PBE0-D3(BJ)//ωB97X-D3(BJ) gives the gas-phase dissociation Rh(EtCp)(C2H4)2 → Rh(C2H4)2 + EtCp (remark: not checked against measurements) a ΔE_diss(0 K) of 3.35 eV. PBE0-D3(BJ)//ωB97X-D3(BJ) predicts that vapor-phase Ru(CO)4(PH3) splitting into neutral Ru(CO)4 and PH3 fragments (remark: not checked against measurements) has a ΔE_diss(0 K) of 1.29 eV. ωB97M-V//ωB97X-D3(BJ) predicts that the gas-phase dissociation AlH(OSiH3) → AlH + SiH3O (remark: not checked against measurements) has a ΔE_diss(0 K) of 4.12 eV. ωB97M-V//ωB97X-D3(BJ) predicts that the gas-phase dissociation SiF2(NMe2) → SiF(NMe2) + F (remark: not checked against measurements) has a ΔE_diss(0 K) of 4.31 eV. B2GP-PLYP-D3(BJ)//ωB97X-D3(BJ) predicts that LaF3 → LaF2 + F (gas phase) (remark: not checked against measurements) has a ΔE_diss(0 K) of 6.61 eV. B2GP-PLYP-D3(BJ)//ωB97X-D3(BJ) gives CO(OH)2 → HOCO2 + H (gas phase) (parent molecule: carbonic acid) (remark: not checked against measurements) a ΔE_diss(0 K) of 4.72 eV. PBE0-D3(BJ)//ωB97X-D3(BJ) predicts that the gas-phase dissociation GeMe2Br2 → GeMe2Br + Br (remark: not checked against measurements) has a ΔE_diss(0 K) of 3.61 eV. ωB97M-V//ωB97X-D3(BJ) gives the gas-phase dissociation Si(tBu)Cl2 → Si(tBu)Cl + Cl (remark: not checked against measurements) a ΔE_diss(0 K) of 3.35 eV.